Calculated properties

Formula & Space group & Case & Theory & Remark & Energy relative to the I4/mmm structure [meV/atom] \\
\hline
Ta2O5 & Pbam & - & PW91 & doubtful: it includes the strain energy of another functional's geometry & -54.16 \\
CsAgO & I4/mmm & started as I-4m2 & PBEsol+D3(BJ) & doubtful: it includes the strain energy of another functional's geometry & 0.02 \\